formula & space group & theory & result \\
\hline
SnV$_3$Br$_8$ & R-3m & r2SCAN+U+rVV10 & energy above the hull (EAH) 47 meV per atom; volumetric mass density 4.49 g cm⁻³; SOC-corrected formation energy -1.062 eV per atom \\
Sr$_2$PtZn$_2$ & C2/m & DFT (r2SCAN) & L* (CIELAB colour) 78; a* value 2; color parameter b* 7; CIELAB chroma C* 7 \\